GaSbO3 (#160)
functional: mBJ
mean electron effective mass: 0.58 m_e

Cs2AlVTe4 (#5)
functional: r²SCAN
remark: doubtful
mean electron effective mass: 2.19 m_e

MgCaTe2 (#123)
functional: HISS
mean electron effective mass: 0.22 m_e

Ag2CdGeSe2S2 (#1)
functional: HLE17
mean electron effective mass: 0.19 m_e

Cs2AlCl5 (P4/mmm)
functional: GGA-PBEsol
mean electron effective mass: 0.57 m_e

LiTiPtAl (F-43m)
functional: HSE
mean electron effective mass: 0.76 m_e

KBaSb (#216)
functional: r²SCAN
remark: doubtful
mean electron effective mass: 0.25 m_e

Ca6Se3Te2S (#12)
functional: mBJ
remark: doubtful
mean electron effective mass: 0.45 m_e

HgSbOSe (#5)
functional: WC
mean electron effective mass: 0.25 m_e

LaInSe3 (#62)
functional: GGA-PBEsol
mean electron effective mass: 0.34 m_e

FrAgO2 (#63)
functional: PBEsol+U
mean electron effective mass: 1.70 m_e

MgZn4SeTe4 (#44)
functional: r²SCAN
mean electron effective mass: 0.13 m_e

Cs2NaTaTeSe3 (#8)
functional: r²SCAN
mean electron effective mass: 0.89 m_e

LuNa2GaS4 (I-4)
functional: r²SCAN
mean electron effective mass: 0.72 m_e

Au2HgGeS2Te2 (#5)
functional: HSE
mean electron effective mass: 0.31 m_e

RbKAgSb (Ama2)
functional: vdW-DF-cx
mean electron effective mass: 0.48 m_e

BaSrCdAs2 (Cmc21)
functional: DFT-LDA
mean electron effective mass: 0.11 m_e

InAl4P5 (#8)
functional: GGA-PBEsol
remark: doubtful
mean electron effective mass: 0.34 m_e

BeZnCd2SeTe3 (#38)
functional: MS-B86bl
mean electron effective mass: 0.12 m_e

Fr2MgH4 (#139)
functional: HSE
mean electron effective mass: 0.38 m_e

AgAu3Br3I (#8)
functional: r²SCAN
mean electron effective mass: 0.65 m_e

CdPb3Se2STe (#8)
functional: DFT-LDA
mean electron effective mass: 0.21 m_e

Cd4ZnSTe4 (#160)
functional: r²SCAN
mean electron effective mass: 0.11 m_e

KLiCdS2 (#13)
functional: DFT-LDA
mean electron effective mass: 0.26 m_e